LiPaNS [R-3m] / DFT (r2SCAN) / effective mass of electrons: 4.20 m_e
K2InGaO4 [I-4, no. 82] / DFT (r2SCAN) / energy above the ground-state hull: 58 meV atom⁻¹ / E_coh: 4.16 eV/atom / ρ_calc: 4.12 g/cm^3
CuTeSe4 [P2/c, no. 13] / r²SCAN+rVV10 / partial DOS of Cu 3d states at EF per eV and Cu atom: 0.34 / partial DOS of Te 5s states at EF per eV and Te atom: 0.049 / partial DOS of Te 5p states at EF per eV and Te atom: 0.45 / partial DOS of Se 4p states at EF per eV and Se atom: 0.44
YCoC2 [Amm2, no. 38] / DFT (r2SCAN) / free-carrier plasma frequency: 2.15 eV / rms band velocity at the Fermi level: 2.48 ×10⁵ m/s / ρ0λ product: 28.5 ×10⁻¹⁶ Ω m² / minimum unscreened plasma frequency: 1.96 eV / maximum Drude plasma frequency: 2.35 eV / product of bulk resistivity and mean free path (ρ0λ) along the optimal axis: 21.7 ×10⁻¹⁶ Ω m²
Y2ZrGaN [P4/mmm, no. 123] / DFT (r2SCAN) / ⟨V_Bader⟩(Y): 16.3 Å^3 / ⟨V_Bader⟩(Zr): 19.6 Å^3 / ⟨V_Bader⟩(Ga): 33.7 Å^3 / ⟨V_Bader⟩(N): 14.0 Å^3
Th2Al2C3 [Pnnm] / DFT (r2SCAN) / free-carrier plasma frequency: 0.47 eV / rms band velocity at the Fermi level: 1.67 ×10⁵ m/s / ρ0λ product: 401 ×10⁻¹⁶ Ω m² / minimum unscreened plasma frequency: 0.29 eV / maximum Drude plasma frequency: 0.62 eV / product of bulk resistivity and mean free path (ρ0λ) along the optimal axis: 259 ×10⁻¹⁶ Ω m²
CuNi2SbO6 [P1, no. 1] / r²SCAN+U / cell volume per atom: 10.3 Å³/atom
BiP3O9 [C2221, no. 20] / r²SCAN shifted to the HSE06 gap + SOC / index of refraction along a at a wavelength of 589 nm: 1.76 / refractive index nb at 589 nm: 1.76 / refractive index along the c axis at 589 nm: 1.75
HfPdAu6 [C2/m, no. 12] / DFT (r2SCAN) / real relative permittivity (n² − k²) at 633 nm: 1.2 / Im(ε) at 633 nm: 17
Li3CrO4 [P212121, no. 19] / r²SCAN+U / ΔHf: -2.17 eV/atom
K2Ta2O3F6 [Pnma, no. 62] / DFT (r2SCAN) / number of 2p electrons per fluorine atom in filled states: 5.6 / fluorine 2p band centre (filled states only, valence band top at zero): -2.52 eV
AgTeSe3 [C2/m, no. 12] / hybrid DFT (HSE06) / calculated band gap Eg: 0.00 eV
InZr2S4 [P2/m] / r²SCAN+rVV10 / spectral width of the indefinite-permittivity range: 0.47 eV / mean ε2 over 800–2500 nm (interband only, no Drude term): 1.4
Mg3Ru2ZnSn3 [P-62m] / DFT (r2SCAN) / bulk modulus B: 102 GPa
Ti8C3ON3 [R-3m] / DFT (r2SCAN) / number of 3d electrons per titanium atom in filled states: 2.6 / occupied Ti 3d band center relative to the Fermi level: -3.43 eV / number of 2p electrons per carbon atom in filled states: 3.4 / occupied C 2p band center relative to the Fermi level: -3.88 eV / number of 2p electrons per oxygen atom in filled states: 4.9 / occupied O 2p band center relative to the Fermi level: -8.06 eV
RbPb2NpBr8 [P2/m, no. 10] / r²SCAN+rVV10 / electron mass parallel to the b-axis: 10 m_e / [101]-direction electron mass: 24 m_e / [10−1]-direction electron mass: 32 m_e
Ac2Ag2In [Cmmm] / DFT (r2SCAN) / free-carrier plasma frequency: 3.55 eV / rms band velocity at the Fermi level: 4.99 ×10⁵ m/s / ρ0λ product: 20.9 ×10⁻¹⁶ Ω m² / minimum unscreened plasma frequency: 3.08 eV / maximum Drude plasma frequency: 4.06 eV / product of bulk resistivity and mean free path (ρ0λ) along the optimal axis: 16.9 ×10⁻¹⁶ Ω m²
SrMg2Ir2 [I4/mmm, no. 139] / DFT (r2SCAN) / number of 5d electrons per iridium atom in filled states: 8.6 / occupied Ir 5d band center relative to the Fermi level: -1.91 eV
Mn2O3 [P-1, no. 2] / r²SCAN+U / me* (DOS): 3.3 m_e / effective DOS Nc (T = 300 K): 1.5e+20 per cm³ / energy difference from the first conduction band to the next with the same spin: 0.16 eV / mh: 2.1 m_e / density-of-states mass md* for holes: 4.1 m_e / hole effective density of states (Nv) at 300 K: 2.1e+20 per cm³
LaRhPt4 [Cmmm, no. 65] / DFT (r2SCAN) / stiffness coefficient c44: 80.1 GPa / stiffness coefficient c55: 73.5 GPa / stiffness coefficient c66: 71.8 GPa
Ti5Rh6Ga [Immm, no. 71] / DFT (r2SCAN) / DOS at EF: 0.66 per eV per atom
TiGeO4 [P21/c, no. 14] / r²SCAN shifted to the HSE06 gap / index of refraction at 31° to the a-axis for a wavelength of 589 nm: 2.23 / refractive index nb at 589 nm: 2.23 / principal refractive index at 589 nm (axis inclined 55° to c): 2.40
NaLaCdTe3 [Cmcm] / r²SCAN+rVV10 / nearest-neighbour Cd–Te distance: 2.80 Å / nearest-neighbour La–Te distance: 3.21 Å / nearest-neighbour Na–Te distance: 3.40 Å
ZrZnGa6 [Cmmm] / DFT (r2SCAN) / magnetic moment: 0.00 μ_B/atom
YSc2Ga4 [I4/mmm] / DFT (r2SCAN) / ΔHf: -0.67 eV/atom
(NH4)2PaF7 [P21/c, no. 14] / hybrid DFT (HSE06) / calculated minimum direct band gap: 6.35 eV / calculated electronic band gap Eg with SOC included: 5.98 eV / calculated Eg^dir (with SOC): 5.98 eV
Na3Sn4Cl12 [Im-3, no. 204] / r²SCAN+rVV10 / free-carrier plasma frequency: 1.77 eV / rms band velocity at the Fermi level: 4.69 ×10⁵ m/s / ρ0λ product: 77.9 ×10⁻¹⁶ Ω m²
Ca2RhIr3Ge4 [P-4m2, no. 115] / DFT (r2SCAN) / bulk modulus B: 144 GPa
Sr3PdZn [P21/m] / DFT (r2SCAN) / shear modulus: 9.6 GPa / Young's modulus E: 25.2 GPa / lateral contraction ratio ν: 0.31 / ρ_calc: 4.14 g/cm^3 / B: 21.1 GPa / universal anisotropy index (5G_V/GR + KV/KR − 6): 2.0
Cs3Cd2SnF9 [P-3m1, no. 164] / DFT (r2SCAN) / valence-band hole effective mass within the ab plane: 1.4 m_e / hole effective mass along the c axis: 2.4 m_e
MgRhSn4 [I4/mcm, no. 140] / DFT (r2SCAN) / DOS at EF: 0.45 per eV per atom
cubic ScF3 / DFT (r2SCAN) / energy offset between the first and second valence bands: 0.00 eV